PdKSe2 (R-3m); DFT-r2SCAN; net magnetization: 0.00 Bohr magnetons per atom
GaNi8Co7 (Pmm2); phonons alone in PBEsol, with the spins held in order, at 300 K; phonon-limited electron mean free path at room temperature: 46.2 nm; electron-phonon resistivity ρe-ph at room temperature: 5.26 μΩ-cm
Sm2Gd2Cu2TiO10 (P21/c); r2SCAN+U, with HSE06's ε∞; maximum phonon frequency ω_max at Γ (with NAC): 758 cm^-1; largest principal refractive index: 2.22
Ir2CaSr7O12 (R32); DFT-r2SCAN; compression modulus: 110 GPa
astatine monobromide (AtBr) (Cmc21); r2SCAN+D4; formation energy from the elements: -0.08 eV/atom
GaInTl2Te4 (P42/mcm); Boltzmann equation in r2SCAN+rVV10; coherence fraction κC/(κP + κC) at room temperature from r2SCAN BTE calculations: 16.31 %; κL,max/κL,min at room temperature (r2SCAN, BTE): 3.70; κ_lat along the lowest-conductivity axis (T = 300 K, BTE, r²SCAN): 0.29 W/m-K; average phonon broadening relative to mode frequency at room temperature from the BTE with the r2SCAN functional: 7.37 %; average lattice thermal conductivity at room temperature from the Boltzmann transport equation with r2SCAN: 0.55 W/m-K
tungsten dioxide (WO2) (P21); DFT-HSE06; theoretical energy gap: 1.18 eV
Ta6Ba4O19 (I23); r2SCAN, quasi-harmonic to first order; αV/3 at room temperature (r2SCAN): 8.3 ppm/K; average linear thermal expansion coefficient from 300 to 1000 K calculated with r2SCAN: 9.4 ppm/K; thermodynamic Gruneisen parameter γth at room temperature from the r2SCAN meta-GGA: 1.07; thermal pressure coefficient αK_T at room temperature calculated with r²SCAN: 2.25 MPa/K